r²SCAN+rVV10 predicts that the P21/c monoclinic phase of ZrO2 with Ca dopants at 6.25% of cation sites and charge-neutralizing O vacancies at 3.12% of sites (clamped to the polar phase's (001) plane at 0% biaxial strain, in its own lowest orientation, one quasi-random Zr30Ca2O62 cell) (remark: not checked against measurements) has a shortest lattice parameter of the pseudocubic cell of 5.091 Å, a pseudocubic lattice parameter b_pc, with a_pc ≤ b_pc ≤ c_pc of 5.221 Å and a longest pseudocubic axis of 5.346 Å. hybrid DFT (HSE06) gives P42/nmc-phase ZrO2 whose cation sites are 12.5% Tb and whose O sites are 3.12% vacant, the vacancies compensating the dopant (stress-free, one quasi-random Zr28Tb4O62 cell) (remark: not checked against measurements; the tetragonal cell is distorted, and is tetragonal only on average) a shortest lattice parameter of the pseudocubic cell of 5.133 Å, a pseudocubic lattice parameter b_pc, with a_pc ≤ b_pc ≤ c_pc of 5.134 Å and a longest pseudocubic axis of 5.162 Å.